Relaxed structures from a DFT study of As on N's site at the perfect basal screw dislocation in GaN (P63mc)

They can include metastable forms and reference structures, such as a clean host or a free molecule. Learned potentials proposed many of the starting structures, and made any amorphous part.

The defect in the dipole's cell (AsGa288N287), relaxed in r2SCAN:
576
Lattice="16.6421 -15.5336 1.5917 16.5744 15.5336 -1.592 0 0 12.7345" pbc="T T T"
N 23.266 7.445 -0.689
Ga 10.368 8.083 -0.626
N 12.208 7.452 -0.474
Ga 21.429 8.093 -0.517
N 21.43 10.045 -0.497
Ga 12.214 10.666 -0.487
N 21.43 4.882 -0.406
Ga 12.219 5.503 -0.416
N 17.737 7.459 -0.408
Ga 15.898 8.091 -0.399
N 15.9 10.04 -0.402
Ga 17.737 10.678 -0.398
N 15.904 4.87 -0.314
Ga 17.74 5.51 -0.324
N 17.734 12.627 -0.322
Ga 15.897 13.261 -0.297
N 12.201 2.276 -0.179
Ga 21.405 2.933 -0.246
N 17.725 2.293 -0.134
Ga 15.89 2.921 -0.145
N 15.935 -0.284 0.147
Ga 17.763 0.354 0.122
N 21.453 -0.311 0.207
Ga 12.232 0.335 0.187
N 3.86 2.273 0.208
Ga 29.742 2.905 0.198
N 17.769 -2.891 0.321
Ga 15.938 -2.223 0.324
Ga 23.259 0.355 0.278
N 12.227 -2.908 0.401
Ga 21.477 -2.261 0.426
N 10.424 -0.316 0.379
N 26 2.246 0.353
Ga 12.18 -4.858 0.528
Ga 10.397 -2.259 0.537
N 23.311 -2.89 0.631
Ga 7.608 2.905 0.562
N 7.614 4.854 0.612
Ga 26.048 5.488 0.631
N 10.361 -5.502 0.668
Ga 23.335 -4.846 0.665
N 27.018 -5.499 0.94
Ga 6.692 -4.847 0.935
Ga 24.195 8.085 0.884
N 6.685 -2.892 0.964
Ga 24.218 2.905 1.032
N 24.218 4.853 0.982
Ga 9.444 5.492 0.965
N 9.434 7.443 0.952
Ga 27.025 -2.27 1.06
N 20.498 7.464 1.089
Ga 13.137 8.087 1.124
N 13.142 10.034 1.109
Ga 20.498 10.679 1.11
N 28.856 -2.922 1.204
Ga 4.85 -2.271 1.174
N 27.039 -0.326 1.215
N 9.39 2.253 1.246
N 13.147 4.867 1.2
Ga 20.501 5.517 1.187
N 14.977 7.455 1.193
Ga 18.66 8.096 1.176
N 18.66 10.045 1.185
Ga 14.978 10.673 1.191
Ga 6.641 0.352 1.317
N 18.665 4.88 1.275
Ga 14.982 5.507 1.265
N 14.976 12.621 1.278
Ga 18.656 13.265 1.276
N 4.836 -0.32 1.391
Ga 28.849 0.313 1.413
N 20.469 2.28 1.385
Ga 13.133 2.923 1.402
Ga 18.648 2.933 1.436
N 32.538 -0.325 1.458
Ga 1.148 0.325 1.481
N 14.965 2.285 1.464
N 14.998 -13.277 1.731
N 18.69 -0.31 1.733
Ga 14.996 0.341 1.716
Ga 20.513 0.345 1.748
Ga 18.68 -12.614 1.754
N 13.173 -0.312 1.788
N 28.81 2.257 1.78
Ga 4.793 2.927 1.84
N 18.699 -10.662 1.914
Ga 15.013 -10.037 1.926
N 15.001 -2.898 1.915
Ga 18.697 -2.263 1.91
Ga 26.985 2.905 1.945
N 13.178 -10.682 1.989
Ga 20.535 -10.02 1.999
N 15.002 -8.088 1.999
Ga 18.694 -7.434 2.006
N 18.704 -5.483 1.999
Ga 14.997 -4.85 2.043
N 20.536 -2.899 2.011
Ga 13.163 -2.261 1.958
N 24.3 -0.31 2.021
Ga 9.439 0.326 1.962
N 6.588 2.244 2.024
N 20.534 -8.071 2.094
Ga 13.162 -7.449 2.064
N 13.155 -5.495 2.087
Ga 20.546 -4.853 2.074
N 9.456 -8.094 2.237
N 9.451 -2.902 2.169
Ga 24.256 -2.253 2.233
N 26.994 4.848 2.18
Ga 6.663 5.491 2.192
Ga 24.24 -7.448 2.303
N 24.257 -5.494 2.275
Ga 9.445 -4.853 2.266
N 7.614 -5.493 2.51
Ga 26.09 -4.857 2.521
Ga 7.631 -2.252 2.547
N 23.262 7.443 2.495
N 26.077 -2.906 2.611
N 10.39 4.854 2.597
Ga 23.269 5.49 2.584
Ga 10.37 8.084 2.556
N 12.21 7.452 2.709
Ga 21.427 8.093 2.666
N 21.423 10.045 2.687
Ga 12.218 10.667 2.695
N 3.918 -2.903 2.764
Ga 29.781 -2.276 2.821
N 7.682 -0.309 2.759
Ga 26.056 0.319 2.816
N 23.198 2.244 2.75
Ga 10.376 2.912 2.834
N 21.428 4.879 2.777
Ga 12.22 5.504 2.768
N 17.738 7.462 2.776
Ga 15.898 8.092 2.785
N 15.901 10.041 2.782
Ga 17.738 10.679 2.786
Ga 21.403 2.929 2.937
N 15.906 4.872 2.871
Ga 17.741 5.514 2.86
N 17.735 12.629 2.861
Ga 15.896 13.262 2.886
N 2.078 -0.32 3.046
N 29.784 -0.329 2.988
Ga 3.9 0.339 3.03
N 12.202 2.269 3.002
N 17.724 2.282 3.047
Ga 15.893 2.925 3.04
Ga 31.608 0.314 3.065
N 17.757 -13.263 3.322
Ga 15.925 -12.624 3.332
N 15.929 -0.305 3.321
Ga 17.759 0.336 3.297
N 21.45 -0.317 3.387
Ga 12.235 0.325 3.365
N 3.86 2.274 3.391
Ga 29.742 2.906 3.38
N 15.939 -10.674 3.501
Ga 17.774 -10.025 3.511
N 17.768 -2.898 3.508
Ga 15.93 -2.252 3.483
Ga 23.256 0.352 3.459
N 25.999 2.246 3.534
N 21.464 -10.656 3.592
Ga 12.251 -10.037 3.604
N 17.772 -8.074 3.594
Ga 15.929 -7.448 3.586
N 15.942 -5.499 3.589
Ga 17.778 -4.852 3.583
N 12.235 -2.912 3.574
Ga 21.468 -2.269 3.603
N 10.425 -0.318 3.561
N 12.232 -8.086 3.661
Ga 21.466 -7.44 3.702
N 21.477 -5.488 3.68
Ga 12.221 -4.861 3.674
Ga 10.403 -2.262 3.716
Ga 7.608 2.905 3.743
Ga 10.391 -7.451 3.812
N 10.384 -5.498 3.837
Ga 23.317 -4.848 3.838
N 23.304 -2.892 3.812
N 7.615 4.854 3.793
Ga 26.047 5.489 3.811
N 23.304 -8.089 3.872
N 27.024 -5.5 4.121
Ga 6.682 -4.846 4.119
N 6.681 -2.892 4.147
Ga 9.445 5.492 4.148
N 9.436 7.444 4.134
Ga 24.194 8.085 4.065
Ga 27.027 -2.27 4.242
Ga 24.217 2.904 4.214
N 24.217 4.853 4.165
N 20.499 7.463 4.274
Ga 13.137 8.087 4.309
N 13.142 10.034 4.293
Ga 20.499 10.679 4.296
N 28.859 -2.92 4.387
Ga 4.847 -2.27 4.357
N 27.039 -0.327 4.398
N 9.39 2.252 4.428
N 13.147 4.865 4.382
Ga 14.982 5.506 4.449
Ga 20.501 5.516 4.37
N 14.976 7.455 4.377
Ga 18.66 8.096 4.361
N 18.661 10.046 4.37
Ga 14.978 10.673 4.375
Ga 6.64 0.353 4.5
N 18.664 4.878 4.457
N 14.977 12.622 4.463
Ga 18.657 13.264 4.462
N 4.835 -0.32 4.573
N 32.536 -0.324 4.64
Ga 28.849 0.311 4.595
N 14.966 2.282 4.644
N 20.47 2.278 4.568
Ga 13.133 2.92 4.583
Ga 18.648 2.929 4.616
Ga 1.15 0.318 4.663
N 14.999 -13.274 4.906
Ga 18.679 -12.613 4.936
N 18.689 -0.311 4.913
Ga 14.996 0.337 4.891
Ga 20.513 0.343 4.928
N 13.173 -0.313 4.971
N 28.808 2.253 4.959
Ga 4.795 2.925 5.022
N 18.698 -10.662 5.096
Ga 15.013 -10.037 5.103
Ga 14.997 -4.85 5.132
N 15.002 -2.897 5.081
Ga 13.162 -2.262 5.136
Ga 18.697 -2.263 5.09
Ga 9.438 0.325 5.143
Ga 26.983 2.905 5.127
N 13.178 -10.681 5.172
Ga 20.535 -10.02 5.183
N 15.003 -8.087 5.174
Ga 13.162 -7.449 5.244
Ga 18.693 -7.434 5.197
N 18.704 -5.483 5.185
N 20.535 -2.898 5.195
N 24.3 -0.31 5.202
N 6.59 2.243 5.206
N 20.534 -8.071 5.279
N 13.156 -5.494 5.252
Ga 20.546 -4.853 5.254
N 9.448 -2.902 5.345
N 9.454 -8.093 5.415
N 24.262 -5.494 5.443
Ga 9.439 -4.853 5.431
Ga 24.258 -2.254 5.411
N 26.989 4.848 5.362
Ga 6.667 5.489 5.375
Ga 24.242 -7.448 5.482
N 7.61 -5.494 5.685
Ga 26.094 -4.857 5.698
Ga 7.628 -2.253 5.728
N 23.266 7.444 5.68
Ga 10.369 8.083 5.74
N 26.079 -2.908 5.792
N 10.389 4.854 5.78
Ga 23.271 5.491 5.767
N 3.919 -2.903 5.949
N 7.681 -0.31 5.941
N 23.2 2.245 5.933
N 12.209 7.451 5.893
Ga 21.43 8.093 5.851
N 21.429 10.045 5.871
Ga 12.216 10.667 5.879
Ga 29.781 -2.276 6.005
Ga 26.057 0.318 5.999
Ga 10.375 2.913 6.017
N 21.429 4.88 5.96
Ga 12.22 5.502 5.951
Ga 17.74 5.51 6.044
N 17.738 7.459 5.96
Ga 15.898 8.091 5.969
N 15.9 10.04 5.966
Ga 17.738 10.678 5.971
N 17.734 12.628 6.045
Ga 21.405 2.931 6.119
N 15.905 4.869 6.055
Ga 15.896 13.261 6.07
N 2.078 -0.321 6.232
N 29.784 -0.328 6.173
Ga 3.902 0.333 6.215
Ga 31.608 0.313 6.25
N 12.202 2.272 6.184
N 17.726 2.288 6.229
Ga 15.892 2.92 6.224
N 17.76 -13.274 6.501
Ga 15.929 -12.64 6.508
N 15.932 -0.289 6.496
Ga 12.232 0.331 6.544
Ga 17.762 0.347 6.474
Ga 15.936 -2.229 6.641
N 21.452 -0.313 6.569
Ga 23.259 0.354 6.641
N 3.866 2.266 6.574
Ga 29.732 2.889 6.563
N 15.946 -10.698 6.667
Ga 17.773 -10.029 6.695
N 15.927 -5.491 6.689
N 12.226 -2.908 6.75
N 17.768 -2.891 6.694
N 10.422 -0.317 6.742
N 26 2.246 6.718
N 21.468 -10.658 6.773
Ga 12.246 -10.039 6.785
N 12.228 -8.089 6.839
N 17.768 -8.073 6.785
Ga 15.921 -7.448 6.771
N 21.513 -5.492 6.839
Ga 12.175 -4.859 6.821
Ga 17.773 -4.847 6.771
Ga 21.479 -2.263 6.779
Ga 21.475 -7.444 6.881
Ga 10.395 -2.26 6.894
Ga 7.608 2.904 6.928
Ga 10.388 -7.453 6.992
N 10.356 -5.502 7.005
Ga 23.34 -4.846 7.011
N 23.313 -2.891 6.992
N 7.614 4.853 6.978
Ga 26.05 5.49 6.996
N 23.311 -8.092 7.053
N 27.021 -5.499 7.305
Ga 6.692 -4.848 7.304
N 6.686 -2.893 7.331
N 24.22 4.854 7.349
Ga 9.444 5.493 7.331
N 9.435 7.444 7.317
Ga 24.2 8.086 7.25
Ga 27.025 -2.272 7.426
Ga 24.218 2.905 7.398
Ga 4.851 -2.273 7.542
N 20.499 7.463 7.457
Ga 13.136 8.086 7.492
Ga 18.66 8.095 7.544
N 13.141 10.034 7.477
Ga 20.501 10.678 7.48
N 28.858 -2.921 7.571
N 27.037 -0.33 7.582
N 9.391 2.252 7.612
N 13.147 4.863 7.566
N 18.665 4.876 7.642
Ga 14.982 5.505 7.633
Ga 20.501 5.515 7.554
N 14.976 7.454 7.56
N 18.662 10.045 7.553
Ga 14.977 10.672 7.559
N 14.976 12.621 7.646
Ga 18.658 13.263 7.645
Ga 6.642 0.35 7.684
N 4.837 -0.324 7.758
N 32.537 -0.324 7.825
Ga 1.149 0.319 7.849
Ga 28.847 0.305 7.781
N 14.968 2.274 7.83
N 20.473 2.285 7.751
Ga 13.135 2.916 7.768
Ga 18.647 2.926 7.803
N 15 -13.272 8.091
Ga 18.685 -12.632 8.112
Ga 14.866 -4.755 8.128
N 18.694 -0.288 8.089
Ga 14.999 0.323 8.082
Ga 20.52 0.353 8.112
N 28.805 2.244 8.148
N 14.978 -2.827 8.227
N 13.161 -0.293 8.154
Ga 4.794 2.922 8.207
N 18.712 -10.689 8.264
Ga 14.996 -10.105 8.258
N 14.977 -8.177 8.315
N 18.791 -5.485 8.327
Ga 13.137 -2.232 8.315
Ga 18.719 -2.229 8.255
Ga 9.44 0.324 8.328
Ga 26.984 2.905 8.312
N 13.158 -10.705 8.353
Ga 20.542 -10.023 8.363
Ga 13.168 -7.452 8.42
Ga 18.703 -7.442 8.385
N 13.089 -5.497 8.391
Ga 20.612 -4.848 8.41
N 20.552 -2.893 8.372
N 24.299 -0.31 8.387
N 6.59 2.241 8.39
N 20.547 -8.075 8.459
N 9.457 -2.904 8.532
N 26.993 4.849 8.547
N 9.463 -8.091 8.603
N 24.257 -5.493 8.632
Ga 9.46 -4.855 8.624
Ga 24.257 -2.253 8.597
Ga 6.665 5.489 8.559
Ga 24.242 -7.448 8.667
N 7.624 -5.493 8.874
Ga 26.092 -4.858 8.884
Ga 7.635 -2.255 8.913
N 23.267 7.445 8.863
Ga 10.368 8.083 8.924
N 26.078 -2.908 8.977
N 10.388 4.856 8.964
Ga 23.272 5.492 8.951
Ga 21.43 8.092 9.034
N 3.92 -2.904 9.133
N 7.683 -0.311 9.125
N 23.2 2.246 9.117
N 21.43 4.882 9.144
Ga 12.22 5.501 9.135
N 12.209 7.451 9.076
N 17.737 7.46 9.143
N 15.9 10.04 9.149
N 21.431 10.044 9.055
Ga 12.215 10.666 9.063
Ga 29.781 -2.278 9.19
Ga 26.056 0.318 9.183
Ga 10.374 2.915 9.201
N 15.905 4.868 9.238
Ga 17.74 5.511 9.227
Ga 15.898 8.091 9.152
Ga 17.738 10.678 9.154
N 17.735 12.628 9.229
Ga 21.407 2.934 9.304
Ga 15.896 13.259 9.254
N 2.078 -0.322 9.416
N 29.784 -0.331 9.359
Ga 3.904 0.331 9.399
Ga 31.608 0.312 9.436
N 12.2 2.278 9.371
N 17.723 2.277 9.415
Ga 15.892 2.919 9.406
N 17.761 -13.268 9.69
Ga 15.926 -12.638 9.701
N 15.929 -0.329 9.69
Ga 12.228 0.34 9.733
Ga 17.757 0.328 9.666
Ga 29.732 2.887 9.749
N 21.451 -0.311 9.755
Ga 23.258 0.355 9.827
N 3.867 2.264 9.76
N 15.939 -10.684 9.869
Ga 17.813 -10.101 9.878
N 12.243 -2.907 9.942
N 17.83 -2.821 9.873
Ga 15.931 -2.299 9.85
N 10.424 -0.32 9.928
N 26.001 2.246 9.903
N 21.465 -10.661 9.959
Ga 12.252 -10.04 9.971
N 17.83 -8.172 9.962
N 12.245 -8.083 10.028
Ga 15.931 -7.775 9.952
As 15.94 -5.513 9.961
N 21.498 -5.485 10.048
Ga 12.24 -4.858 10.039
Ga 18.062 -4.745 9.954
Ga 21.475 -2.262 9.97
Ga 21.474 -7.442 10.069
Ga 10.405 -2.265 10.083
Ga 7.608 2.904 10.112
N 23.31 -8.091 10.238
Ga 10.401 -7.448 10.179
N 10.395 -5.495 10.201
Ga 23.333 -4.846 10.204
N 23.31 -2.89 10.179
N 7.614 4.853 10.162
Ga 26.051 5.49 10.179
Ga 24.199 8.087 10.433
N 27.019 -5.5 10.49
Ga 6.693 -4.848 10.487
N 6.687 -2.893 10.514
N 24.22 4.855 10.532
Ga 9.443 5.493 10.516
N 9.435 7.444 10.502
Ga 27.025 -2.271 10.61
Ga 24.219 2.906 10.582
N 20.499 7.463 10.64
Ga 4.851 -2.273 10.726
Ga 20.501 5.515 10.737
N 14.976 7.455 10.743
Ga 13.136 8.086 10.675
Ga 18.66 8.095 10.727
N 13.14 10.034 10.661
N 18.662 10.044 10.736
Ga 14.977 10.672 10.743
Ga 20.501 10.678 10.662
N 28.857 -2.922 10.755
N 27.038 -0.328 10.765
N 9.391 2.251 10.796
N 13.148 4.864 10.751
N 18.664 4.876 10.824
Ga 14.982 5.506 10.816
N 14.976 12.62 10.83
Ga 18.658 13.262 10.83
N 4.837 -0.323 10.944
Ga 6.642 0.35 10.868
N 20.473 2.287 10.935
N 32.536 -0.326 11.01
Ga 1.149 0.313 11.036
Ga 28.848 0.307 10.967
N 14.968 2.273 11.012
Ga 13.136 2.918 10.953
Ga 18.647 2.926 10.983
N 14.999 -13.274 11.281
Ga 18.686 -12.638 11.314
N 13.162 -0.291 11.339
N 18.696 -0.282 11.294
Ga 15.001 0.322 11.261
Ga 20.521 0.356 11.299
N 28.807 2.249 11.336
Ga 4.795 2.924 11.392
N 13.156 -10.707 11.542
N 18.712 -10.695 11.483
Ga 14.994 -10.11 11.507
N 14.975 -2.828 11.508
Ga 13.137 -2.23 11.514
Ga 18.718 -2.221 11.481
Ga 9.44 0.324 11.512
Ga 26.984 2.904 11.498
Ga 20.541 -10.026 11.553
N 14.978 -8.18 11.594
N 20.547 -8.078 11.648
Ga 13.167 -7.455 11.622
Ga 18.706 -7.444 11.554
N 18.794 -5.486 11.594
N 20.55 -2.891 11.568
N 24.299 -0.309 11.572
N 6.59 2.241 11.576
N 13.085 -5.498 11.681
Ga 20.61 -4.847 11.653
N 9.457 -2.904 11.717
N 26.99 4.847 11.733
Ga 6.666 5.489 11.744
N 9.462 -8.09 11.783
N 24.255 -5.492 11.821
Ga 9.461 -4.855 11.807
Ga 14.862 -4.75 11.785
Ga 24.256 -2.253 11.782
Ga 24.241 -7.448 11.853
N 7.624 -5.492 12.056
Ga 26.09 -4.857 12.069
Ga 7.634 -2.255 12.096
N 10.388 4.855 12.147
Ga 23.271 5.492 12.134
N 26.078 -2.907 12.161
N 3.92 -2.904 12.317
N 7.684 -0.311 12.309
N 23.199 2.246 12.301
Ga 29.78 -2.278 12.374
Ga 26.056 0.318 12.367
Ga 10.374 2.913 12.385
N 29.784 -0.332 12.542
N 2.079 -0.323 12.602
Ga 3.9 0.337 12.583
Ga 31.607 0.311 12.621
N 17.76 -13.279 12.88
Ga 15.931 -12.645 12.893
N 15.948 -10.703 13.071
N 21.468 -10.66 13.147
Ga 17.774 -10.031 13.061
N 17.768 -8.074 13.138
Ga 15.921 -7.447 13.136
Ga 17.773 -4.847 13.128
Ga 12.246 -10.04 13.159
N 12.229 -8.09 13.218
N 15.927 -5.491 13.223
Ga 21.475 -7.444 13.256
N 21.508 -5.492 13.254
N 23.31 -8.092 13.424
Ga 10.389 -7.454 13.367
